Computed values

Formula & Space group & expt. & Method & Result \\
\hline
BiTiWO$_{6}$ & C2 & - & r²SCAN+U & volume magnetization μ$_{0M}$ 0.10 T \\
PdPt & I41/amd & - & r2SCAN & volume magnetization μ$_{0M}$ 0.36 T; spin polarization at E$_{F}$ -40 % \\
iron(II,III) oxide & Imma & Fe3O4 (inverse spinel, Fd-3m): saturation magnetisation 0.603 T (saturation) & r²SCAN+U & volume magnetization μ$_{0M}$ 0.62 T \\
BaHgUBr$_{6}$ & P$\bar{3}$1c & - & r²SCAN+rVV10 & volume magnetization μ$_{0M}$ 0.062 T \\
La$_{2}$Si & Pnma & - & r2SCAN & volume magnetization μ$_{0M}$ 0.23 T; spin polarization at E$_{F}$ 31 % \\
V$_{3}$Cl$_{8}$ & C2/m & - & r²SCAN+U+rVV10 & volume magnetization μ$_{0M}$ 0.33 T \\
MnNi12Cu3 & P4/mmm & - & r2SCAN & volume magnetization μ$_{0M}$ 0.73 T; spin polarization at E$_{F}$ -69 % \\
Na2AcNpCl8 & P2/m & - & r²SCAN+rVV10 & volume magnetization μ$_{0M}$ 0.15 T \\